First-principles data

As1 F1 O4 Ti1 in C2/c was studied in r2SCAN meta-GGA, where its 2p orbital population per O atom (occupied states) equals 4.9, its centroid of the occupied O 2p PDOS (E_VBM = 0) equals -2.17 eV, its 2p orbital population per F atom (occupied states) equals 5.5 and its centroid of the occupied F 2p PDOS (E_VBM = 0) equals -3.93 eV.
Ga2 Hf2 Rh1 in C2/m was studied in r2SCAN meta-GGA, where its 4p orbital population per Ga atom (occupied states) equals 2.4 and its occupied Ga 4p band center relative to the Fermi level equals -2.97 eV.
Within r2SCAN meta-GGA, HfNiSb in F-43m is found to have a 5d orbital population per Hf atom (occupied states) of 3.2, an occupied Hf 5d band center relative to the Fermi level of -3.66 eV, a 3d orbital population per Ni atom (occupied states) of 8.9, an occupied Ni 3d band center relative to the Fermi level of -3.39 eV, a 5s orbital population per Sb atom (occupied states) of 1.5 and an occupied Sb 5s band center relative to the Fermi level of -11.59 eV.
Within r2SCAN meta-GGA, BaMgZn2F8 in P-1 is found to have a 5p orbital population per Ba atom (occupied states) of 5.9, a centroid of the occupied Ba 5p PDOS (E_VBM = 0) of -9.26 eV, a 3d orbital population per Zn atom (occupied states) of 9.9, a centroid of the occupied Zn 3d PDOS (E_VBM = 0) of -3.06 eV, a 2p orbital population per F atom (occupied states) of 5.8 and a centroid of the occupied F 2p PDOS (E_VBM = 0) of -2.28 eV.
Cs2 N2 Te7 Y6 in C2/m was studied in r2SCAN+rVV10, where its 5p orbital population per Cs atom (occupied states) equals 6.0, its centroid of the occupied Cs 5p PDOS (E_VBM = 0) equals -8.79 eV, its 4d orbital population per Y atom (occupied states) equals 1.7, its centroid of the occupied Y 4d PDOS (E_VBM = 0) equals -2.47 eV, its 2p orbital population per N atom (occupied states) equals 4.1 and its centroid of the occupied N 2p PDOS (E_VBM = 0) equals -2.20 eV.
B2 Ga1 Nb2 Ru5 in P4/mbm was studied in r2SCAN meta-GGA, where its 4p orbital population per Ga atom (occupied states) equals 2.2, its occupied Ga 4p band center relative to the Fermi level equals -3.51 eV, its 2p orbital population per B atom (occupied states) equals 2.4 and its occupied B 2p band center relative to the Fermi level equals -4.42 eV.
Within r2SCAN meta-GGA, Ag1 Al1 V1 in P4/nmm is found to have a 3d orbital population per V atom (occupied states) of 4.0, an occupied V 3d band center relative to the Fermi level of -1.49 eV, a 4d orbital population per Ag atom (occupied states) of 9.8, an occupied Ag 4d band center relative to the Fermi level of -5.40 eV, a 3p orbital population per Al atom (occupied states) of 2.5 and an occupied Al 3p band center relative to the Fermi level of -3.39 eV.
Within r2SCAN meta-GGA, orthorhombic-I ZrO2 in Pbca is found to have a 4d orbital population per Zr atom (occupied states) of 1.7, a centroid of the occupied Zr 4d PDOS (E_VBM = 0) of -3.20 eV, a 2p orbital population per O atom (occupied states) of 4.9 and a centroid of the occupied O 2p PDOS (E_VBM = 0) of -2.18 eV.
Cs2 F5 Tl3 in C2/m was studied in r2SCAN meta-GGA, where its 5p orbital population per Cs atom (occupied states) equals 5.9, its centroid of the occupied Cs 5p PDOS (E_VBM = 0) equals -6.77 eV, its 6s orbital population per Tl atom (occupied states) equals 1.8, its centroid of the occupied Tl 6s PDOS (E_VBM = 0) equals -2.97 eV, its 6p orbital population per Tl atom (occupied states) equals 0.6 and its centroid of the occupied Tl 6p PDOS (E_VBM = 0) equals -3.23 eV.
Within r2SCAN meta-GGA, Ca1 Pt4 Sb2 in P4_2/mnm is found to have a 5d orbital population per Pt atom (occupied states) of 9.1, an occupied Pt 5d band center relative to the Fermi level of -3.52 eV, a 5s orbital population per Sb atom (occupied states) of 1.6, an occupied Sb 5s band center relative to the Fermi level of -10.72 eV, a 5p orbital population per Sb atom (occupied states) of 3.6 and an occupied Sb 5p band center relative to the Fermi level of -4.69 eV.
Sc2 Y1 in C2/m was studied in r2SCAN meta-GGA, where its 4d orbital population per Y atom (occupied states) equals 2.3, its occupied Y 4d band center relative to the Fermi level equals -1.05 eV, its 3d orbital population per Sc atom (occupied states) equals 1.8 and its occupied Sc 3d band center relative to the Fermi level equals -0.78 eV.
Within r2SCAN+rVV10, O9 S2 W1 in P2_1/c is found to have a 5d orbital population per W atom (occupied states) of 3.2, a centroid of the occupied W 5d PDOS (E_VBM = 0) of -4.40 eV, a 3p orbital population per S atom (occupied states) of 1.2, a centroid of the occupied S 3p PDOS (E_VBM = 0) of -6.17 eV, a 2p orbital population per O atom (occupied states) of 4.7 and a centroid of the occupied O 2p PDOS (E_VBM = 0) of -2.96 eV.